- Mn2Ge (I4/mmm): DFT (LDA) magnetization allowing for noncollinear spins 0.67 T, E_FM − E_min (minimum over collinear and non-collinear orders) 57 meV per magnetic atom
- antiperovskite SnMn3N: r2SCAN, by a search for non-collinear orders net moment μ_net with unconstrained spin directions 0.00 μB per formula unit